First-principles data

Hf2 Ni3 Rh3 (space group Pmmm) by r²SCAN → volume 13.9 Å³/atom
Al15 B1 Ga32 O72 (space group P3) by r²SCAN → formation energy -2.45 eV/atom
Ge2 La1 Pd1 Rh1 (space group P4/nmm) by r²SCAN → formation energy -0.93 eV/atom
Mo1 Zn6 (space group Fm-3m) by r²SCAN → formation energy -0.04 eV/atom
Al1 C2 Ga1 Hf4(20-21) (space group P-6m2) by r²SCAN → surface energy 2.08 J/m2
Al1 K1 Se2 (space group I4/mcm) by r²SCAN → net magnetic moment 0.00 μB/atom
Cu3 Mn1 Pt4 (space group I4/mmm) by r²SCAN → formation energy -0.33 eV/atom
fluorite-type CuAl2 (space group Fm-3m) by GGA-PBEsol → calculated band gap 0.00 eV; vs expt.: CuAl2 (CuAl2 type, I4/mcm): band gap 0 eV (a metal, no gap)
In2 O1 Ti6 (space group Fm-3m) by r²SCAN → density 6.13 g/cm³, energy above competing phases 29 meV/atom, cohesive energy 4.78 eV/atom
Ca2FeSbO6 (space group P21/c), (110) surface by r2SCAN+U → surface energy 1.47 J/m2
Be1 Cd1 S2(110) (space group I-42d) by r2SCAN+rVV10 → semilocal ionisation energy 6.40 eV, semilocal electron affinity 3.45 eV
Li1 O3 Sc2 (space group Immm) by r2SCAN+rVV10 → formation energy -3.25 eV/atom